Simulation summary

ScCuGe [P31m], Sn_{Ge} (next to 3 Cu and 6 Sc), 1 out of 9 by r2SCAN+SOC => density of states within about 0.4 eV of the Fermi level 0.201 states/eV per atom
Zr4GaGeC2 [P-6m2] by r2SCAN+SOC => density of states within about 0.4 eV of the Fermi level 0.324 states/eV per atom
A15 Nb3Ir, Ta_{Ir}, 1 out of 8 by TM => density of states within about 0.4 eV of the Fermi level 0.753 states/eV per atom
CaZnSn [F-43m] by mTASK => density of states within about 0.4 eV of the Fermi level 0.063 states/eV per atom
Ca2RuPt3Si4 [P-4m2], Ru_{Pt}× (5-fold site), 30-atom supercell by AM05 => density of states within about 0.4 eV of the Fermi level 0.425 states/eV per atom
Pd2InF8 [C2/m], H_{i}×, 33-atom supercell by HISS (remark: doubtful: the average over energy may be far from the value at the Fermi level itself, and can even change the other way) => density of states within about 0.4 eV of the Fermi level 0.103 states/eV per atom
ZrTiMoCu [F-43m], Mg_{Ti}, 1 out of 8 by BEEF-vdW => density of states within about 0.4 eV of the Fermi level 0.753 states/eV per atom
MgIn8Bi6 [R-3], Pb_{Bi}, 1 out of 12 by DFT-LDA => density of states within about 0.4 eV of the Fermi level 0.413 states/eV per atom
Ru2IrNiAl4 [R-3m], V_{Ir}×, 32-atom supercell by r²SCAN => density of states within about 0.4 eV of the Fermi level 0.213 states/eV per atom
Ni2Sn2Sb [P-1], As substituting for Sb, 1 in 6 by r²SCAN => density of states within about 0.4 eV of the Fermi level 0.440 states/eV per atom
LaRhGa [P4/nmm] by HSE => density of states within about 0.4 eV of the Fermi level 0.571 states/eV per atom
ZrTiSe4 [P2/m], Bi_{Se} (next to 2 Ti and 1 Zr), 12.5% Bi doping by vdW-DF3-opt2 => density of states within about 0.4 eV of the Fermi level 0.452 states/eV per atom
Ni12P5 [P-1], neutral P vacancy (10-fold site), 34-atom cell by BEEF-vdW (remark: doubtful: the average over energy may be far from the value at the Fermi level itself, and can even change the other way) => density of states within about 0.4 eV of the Fermi level 0.538 states/eV per atom
Ca2IrNi4Sb3 [C222], As substituting for Sb (4-fold site), 1 in 9 by r²SCAN => density of states within about 0.4 eV of the Fermi level 0.808 states/eV per atom
TiPd2 [I4/mmm] by GGA-PBEsol (remark: doubtful: it relaxed to a cell whose proportions differ from the given one's by over 8%) => density of states within about 0.4 eV of the Fermi level 0.650 states/eV per atom
Sc9ZrIn2 [P4/mmm] by DFT-LDA => density of states within about 0.4 eV of the Fermi level 1.407 states/eV per atom
tungsten diarsenide [C2/m], Ir_{W}, 1 out of 12 by SG4 => density of states within about 0.4 eV of the Fermi level 0.383 states/eV per atom
MgLaRh4 [F-43m], Rh_{La}×, 24-atom supercell by LAK => density of states within about 0.4 eV of the Fermi level 0.854 states/eV per atom
Mg4Pd3In [P4/mmm], Ag_{Mg}, 1 out of 16 by HSE => density of states within about 0.4 eV of the Fermi level 0.276 states/eV per atom
Ba2Sr2Cu [P4/mmm], Au_{Cu}, 25% Au doping by HSEsol => density of states within about 0.4 eV of the Fermi level 0.879 states/eV per atom
MgAg6Al [P-6m2], N_{i}×, 24-atom supercell by r2SCAN+rVV10 => density of states within about 0.4 eV of the Fermi level 0.264 states/eV per atom
L12 Fe3Pt [Pm-3m], Ru substituting for Fe, 1 in 24 by HISS (remark: doubtful: the cell isn't fully relaxed) => density of states within about 0.4 eV of the Fermi level 0.350 states/eV per atom, spin polarisation near the Fermi level -47.76 %, net spin moment of the cell 78.08 μB, largest spin moment on one atom 3.529 μB
Ag2HgSnSe2Te2 [Fmm2], Ga_{Sn}, 1 out of 4 by HSE => density of states within about 0.4 eV of the Fermi level 0.188 states/eV per atom
NiIn5 [I4/mcm], V_{In}× (10-fold site), 24-atom supercell by r²SCAN (remark: doubtful) => density of states within about 0.4 eV of the Fermi level 0.435 states/eV per atom
osbornite (titanium mononitride), Re_{Ti}, 1 out of 16 by DFT-LDA => density of states within about 0.4 eV of the Fermi level 0.451 states/eV per atom
Hf5Te4 [I4/m], Y_{Hf} (12-fold site), 10% Y doping by AM05 => density of states within about 0.4 eV of the Fermi level 0.630 states/eV per atom
HfTiMoNi [P4mm], V_{Ni}×, 32-atom supercell by GGA-PBEsol => density of states within about 0.4 eV of the Fermi level 0.895 states/eV per atom
Mg6AuZn [C2/m] by r²SCAN => density of states within about 0.4 eV of the Fermi level 0.313 states/eV per atom
Mn5Ir [P-62m] by GGA-PBEsol => density of states within about 0.4 eV of the Fermi level 1.200 states/eV per atom
Mg2TiSn [P4/mmm], In_{Mg}, 1 out of 16 by r²SCAN => density of states within about 0.4 eV of the Fermi level 0.596 states/eV per atom
BaPt4Al6 [P-6m2], neutral Al-on-Pt antisite (9-fold site), 33-atom cell by GGA-PBEsol => density of states within about 0.4 eV of the Fermi level 0.337 states/eV per atom
Ba2ScHfO6 [Fm-3m], neutral O interstitial, 30-atom cell by BLYP => density of states within about 0.4 eV of the Fermi level 0.652 states/eV per atom